Computed values

| crystal | system | theory | remark | activation energy Ea [eV] | Ea,rev (from adsorbed products) [eV] |
|---|---|---|---|---|---|
| a-SiO₂ with 4.1 OH/nm² | reaction O-H* + O-WCl5* → (O)2WCl4* + HCl (later ligand exchange; following O-H* + WCl6 → O-WCl5* + HCl; the grafted W is bonded to one O of the surface), surface supercell of 1.45 nm² | ωB97M-V//r2SCAN+rVV10 | r2SCAN+rVV10 missed its lab check on barriers; may be largely strain; one patch of a glass that a learned potential made | 1.89 | 1.48 |